Computed values

Zn substituting for Pt (next to 2 Pt, 4 Si, 4 Ti and 2 Zr) in ZrTiPt2Si2 [Pmc21] (1 in 8) was studied in DFT (r2SCAN), where its lattice constant a equals 3.862 Å, its lattice constant b equals 7.450 Å, its lattice constant c equals 6.494 Å, its mean distance from the doped site to its 12 nearest neighbours equals 2.784 Å and its change in volume per atom equals -0.070 %.

Within DFT (PBEsol), Sc4HfAl2 [R-3m] is found to have a volume of 20.8 Å³ per atom.